Compound  Space group  Method  Result
NaBa2Ni3O6  C2/m  r2SCAN+U  effective mass of holes at 3° to the bc-plane normal 6.8 m_0; effective mass of holes at 3° to the c-axis 11 m_0
Ba2MgPd3Sb4  P-4m2  r2SCAN+rVV10  zz component of the Ba electric-field-gradient tensor in its principal axis system 4.08 ×10²¹ V/m²; electric field gradient asymmetry η at the barium nucleus 0.54; magnitude of the Ba quadrupole coupling constant 23.3 MHz; highest Ba NQR frequency 12.2 MHz; zz component of the Mg electric-field-gradient tensor in its principal axis system -0.20 ×10²¹ V/m²; electric field gradient asymmetry η at the magnesium nucleus 0.00